First-principles data

formula, symmetry, case, functional, remark, result
ordered Hf0.5Zr0.5O2, "Pc, no. 7", "pair made of carbon replacing oxygen and tungsten replacing hafnium, polar orthorhombic phase, Hf and Zr in alternate (001) planes, charge -1, spin 1/2, on the O site with 1 Hf and 2 Zr at a mean 2.11 Å, about C1 symmetry, nucleus: Hf with 7 O at 2.03 to 2.28 Å, 3.75 Å from the atom with the most spin", HSE06 hybrid DFT, hardly checked against measurements for such a metal; the isotropic part lacks core polarization, principal ¹⁷⁷Hf hyperfine value (smallest in size) 2.17 MHz; principal ¹⁷⁷Hf hyperfine value (middle in size) 2.21 MHz; principal ¹⁷⁷Hf hyperfine value (largest in size) 3.25 MHz
Mo segregated to a substitutional site at the Σ5 (310)[001] STGB in fcc Cu, -, "molybdenum at an areal density of one atom per 0.20 nm² of interface, tensile loading normal to the interface at 0 K, no transverse strain allowed, 40-site bicrystal with a minimum width of 3.6 Å and interfaces 12 Å apart", r2SCAN meta-GGA, -, largest atomic magnetic moment (at the highest normal stress) 2.6 μB
H/Si(110) (H-capped everywhere but the reacting site), -, "band of the Si-H stretch of SiH bonded to three Si (one mode per cell) beside the reacting site before the step SnH4(g) → SnH3* + H* (at two bonded surface atoms (bare Si and bare Si)), simulation cell of 1.3 nm²", r2SCAN+rVV10, -, harmonic wavenumber 2140 cm-1; anharmonic wavenumber (Morse estimate) 2059 cm-1; harmonic wavenumber with D in place of H 1539 cm-1
O vacancy near the interface of orthorhombic Hf0.5Zr0.5O2(100) on amorphous Al2O3, -, "layer: amorphous Al2O3, distance from interface 1: 4.2 Å, bonded atoms: 3 Al", HSE06 hybrid DFT, one site in one model, "net spin moment (charge state +2) 0.00 μB; shortest distance across the vacancy, Al-Al (charge state +2) 3.36 Å"
ZrO2 (zirconium dioxide), "P4_2/nmc, no. 137", "tetragonal structure, [110] uniaxial tensile stress, remaining stresses relaxed to zero", r2SCAN meta-GGA, past the first instability in r2SCAN, volume change (at 35% tensile strain) 34.6 %; volume change (at 37.5% tensile strain) 38.1 %; volume change (at 40% tensile strain) 41.8 %; volume change (at 42.5% tensile strain) 45.3 %; volume change (at 45% tensile strain) 48.9 %; volume change (at 47.5% tensile strain) 51.3 %
polar orthorhombic (Pca21) Hf0.5Zr0.5O2 with Sr on 3.12% of the cation sites and compensating vacancies on 1.56% of the O sites, -, "(111) film at -1% biaxial strain, one quasi-random Zr16Hf15SrO63 cell, uniform polarization reversal with oxygen crossing the cation planes, through Pbcm", DFT (PBEsol), not checked against measurements, "switching barrier 143.3 meV per formula unit; energy of the reversed state relative to the start, with the dopants left in place 0.4 meV per formula unit; spontaneous polarization (half the charge switched along c) 64.1 μC/cm²"
Fe on Ga's site near the interface of amorphous Al2O3 on amorphous InGa3Zn2O8, -, "0.4 Å into the amorphous InGa3Zn2O8 from interface 1, at a site bonded to 4 O, Fermi level at the VBM of amorphous InGa3Zn2O8, against bcc Fe and α-Ga", r2SCAN meta-GGA, one site in one model; not checked against measurements, formation energy (charge 0) 1.19 eV; formation energy (charge -1) 3.73 eV
Mo(C6H6)(CO)3 adsorbed on H-precovered Mo(110) with 11.4 H atoms per nm², -, A = 1.75 nm², optB88-vdW//rev-vdW-DF2, the same calculation in rev-vdW-DF2 missed its lab check on clean surfaces; it may split as it lands, change in adsorption energy from the clean surface (positive if weaker) 0.83 eV
amorphous In-Zn oxide (In:Zn = 1:1), -, "O atom (bonded to 2 In and 1 Zn; 3.52 Å from the defect) at an O vacancy holding one H (charge +1; as H on metal; the missing O was bonded to 3 In; nearest metals In at 1.9 Å, In at 2.3 Å, In at 2.6 Å, Zn at 3.3 Å and Zn at 3.3 Å)", HSE06 on r2SCAN geometries, such values missed their lab check; a learned potential made the glass; includes a lasting rearrangement of the glass, quadrupole coupling C_Q of ¹⁷O 5.50 MHz
amorphous oxide with a metal composition of In:Ga:Zn = 3:1:1, -, "O atom (bonded to 1 Ga and 3 Zn at 1.86 to 2.06 Å), pristine, quenched model 5", HSE06 on r2SCAN geometries, such values missed their lab check; a learned potential made the glass, quadrupole coupling C_Q of ¹⁷O -3.08 MHz
theta-aluminum oxide, -, "pair made of hafnium replacing aluminum and the oxygen vacancy, ground-state structure at each charge state q", HSE06 hybrid DFT, the supercell may bias an open shell's anisotropy; not checked against measurements, slope of the formation energy with tensile biaxial strain in the (001) plane (charge 0) -162 meV/%; slope of the formation energy with tensile strain under uniaxial stress along [100] (charge 0) -8 meV/%
an N vacancy with added F near the interface of Al2O3 on Al0.25Ga0.75N(0001), -, "4.0 Å into the Al0.25Ga0.75N from interface 1, the Ga face, (0001), of Al0.25Ga0.75N against Al2O3", TASK, one site in one model; shallow levels aren't counted, stable charge with the Fermi level at the VBM of Al0.25Ga0.75N 2 e; stable charge with the Fermi level at the CBM of Al0.25Ga0.75N 0.00 e
S at the coincidence interface of Ru(0001) with bcc Ta(110), -, "solute coverage 1 atom per 0.76 nm², 6:5 coincidence cell, 19.5° rotation, Ta strained 0.2% and -1.8%", r2SCAN meta-GGA, "not checked against measurements; an idealized interface, with no sites tried inside the Ta", segregation energy from a substitutional site in bulk Ru (negative if bound) (most stable site) -1.68 eV
ZnInGaO4 (indium gallium zinc oxide), "R3m, no. 160", "boron replacing gallium, ordered model, charge q = 0", PBEsol (partly with r2SCAN force constants) + T-matrix, "not checked against measurements; the real, disordered material conducts heat much less well", "lowest resonant phonon-scattering frequency (sharp or broad, from the scattering phase shifts) 2.9 THz"
substitutional F on the O site in amorphous Ga-Zn-O (Ga:Zn = 2:1), -, average over sites, HISS, a learned potential made the glass; not checked against measurements, transition level below conduction band (+1/-1) 0.01 eV
amorphous indium zinc oxide with an atomic In:Zn ratio of 1:2, -, "Zn atom (bonded to 4 O; 2.59 Å from the defect) at interstitial H (charge +1; as a hydroxyl; nearest metals Zn at 2.3 Å, Zn at 2.4 Å, Zn at 2.6 Å, Zn at 2.6 Å and Zn at 2.6 Å)", r2SCAN meta-GGA, such values missed their lab check; a learned potential made the glass, quadrupole coupling C_Q of ⁶⁷Zn 24.9 MHz; field-gradient asymmetry η 0.35
amorphous In-Ga-Zn oxide (In:Ga:Zn = 2:1:3), -, "O atom (neighbours Ga at 1.81 Å (which has 4 O), Zn at 2.01 Å (4 O), Zn at 2.09 Å (4 O), Zn at 2.13 Å (5 O)), defect-free, quenched sample 5, 1 eV broadening, energy scale calibrated to ZnO's measured peak", LAK with a full core hole on r2SCAN geometries, not checked against measurements; a learned potential made the glass, peak cross-section of the O K-edge absorption (1st of 3 peaks) 0.90 Mb; peak cross-section of the O K-edge absorption (2nd of 3 peaks) 0.92 Mb; peak cross-section of the O K-edge absorption (3rd of 3 peaks) 0.92 Mb
gaseous Ti(PH2)I3, -, -, ωB97X-D3(BJ), -, dipole moment 0.46 D
α-cristobalite SiO2(101) with 4.9 single silanols per nm², -, "reaction O-SiF3* + H2O → O-SiF2(OH)* + HF (co-reactant's ligand exchange; following O-H* + SiF4 → O-SiF3* + HF; the grafted Si is bonded to one O of the surface), 1.63 nm² cell", r2SCAN+rVV10, -, length of the new Si-O bond in the product 1.61 Å; length of the new H-O bond in the product 0.98 Å
the gas-phase protolysis Al(C2H5)2F + HF → Al(C2H5)F2 + C2H6, -, -, PW6B95-D3(BJ)//ωB97X-D3(BJ), the same calculation in ωB97M-V missed its lab check on activation energies, "activation enthalpy at 298 K (from separated reactants, singlet path) -25.4 kJ/mol"
Al4 Ca1, "I4/mmm, no. 139", "reconfigured defect derived from N substituting for Al, starting from the Al site at Wyckoff position 4d", LAK + defect scattering theory, not checked against measurements; a host atom left its site as it relaxed, residual resistivity in the dilute limit (averaged over directions) 46.9 μΩ cm per at.%
reactant complex of the gas-phase protonolysis Cu(acac)2 + (CH3)3CNH2 → Cu((CH3)3CNH)(acac) + Hacac, -, "doublet; Hacac: acetylacetone (enol), acac: acetylacetonate", ωB97M-V//ωB97X-D3(BJ), not checked against measurements, enthalpy at 298 K relative to the separated reactants -55.5 kJ/mol
the reaction SiICH2CHCH2* → CH2CHCH2* + SiI* on Co/Si-terminated CoSi2(110), -, -, harmonic transition-state theory on RPBE//rev-vdW-DF2, -, "log10 of the backward rate constant in s⁻¹ (300 °C, per site at unit coverages) 2.7"
the reaction SiH2Cl2* → SiHCl2* + H* on Si-terminated MnP-type RhSi(011) (axes b < a < c) precovered with 12.6 Si per nm², -, 1.58 nm² cell, rev-vdW-DF2, this method missed its lab check on clean surfaces' barriers; the search may have missed a lower arrangement of the layer; it binds differently on the clean surface, "energy of the transition state less that on the clean surface, both relative to the gas 0.51 eV"